Simulation summary

Within GGA-PBEsol, Hg1 Rb2 Se1 (space group Fm-3m, No. 225) (remark: without LO-TO splitting) is found to have a highest zone-center phonon of 88 cm-1.